First-principles data

Task: estimate the LAK on r²SCAN geometries result for hexagonal SiC (4H, P6₃mc) with 1.3×10²¹ Mg atoms/cm³ occupying 2.78% of the Si positions (periodic array of neutral dopants, site beside 4 C (quasi-cubic), at the undoped r2SCAN lattice, site symmetry 3m, no spin-orbit coupling) (remark: not checked against measurements; another form is close in energy, and other methods may prefer it; the valence band edge is ill-defined).
Answer: shift of the lowest minority-spin VBM-derived level upon doping -0.120 eV, minority-spin spectral weight of the lowest level of the split valence band edge 74 %, ΔE on doping, 2nd-lowest split VBM level (minority spin) 0.768 eV and minority-spin spectral weight of the second-lowest level of the split valence band edge 24 %